When the (100) surface of AgCuIn2S4 (I-4) (8.4-Å-thick slab) is calculated with PBEsol, the E_vac − E_CBM is 4.27 eV. We ran LDA on a nanosheet of ordered GeSe0.5S0.5 and found that its E_vac − E_CBM is 3.54 eV.